PbGeS2, two-dimensional structure
functional: PBE
remark: doubtful: the cell and its end members may not have kept one structure
E_mix (reference: PbS and GeS sheets of the same type): 28.12 meV/atom